Simulation summary

compound	space group	theory	elastic Debye temperature [K]
Al₅Cu₃Ru₂	C2/m, #12	MACE-MPA-0 (machine-learned potential)	450.3
Pt₅RhTa₆	Immm, #71	PBEsol	344.1